## GaGeBi [No. 166]
MACE-MPA-0 (machine-learned potential) results
Voigt–Reuss–Hill shear modulus: 12.70 GPa
isotropic Young's modulus in the Voigt–Reuss–Hill (VRH) scheme: 34.53 GPa
elastic constant C11: 54.00 GPa
elastic constant C12: 30.70 GPa
elastic constant C13: 32.04 GPa
elastic constant C33: 77.05 GPa